Simulation summary

crystal  space group  method  volume per atom [A^3/atom]
Sc2P  P4/nmm  vdW-DF-cx  18.2
LaMn2Ge2N  Cmmm  PET-OMat-S (machine-learned potential)  15.9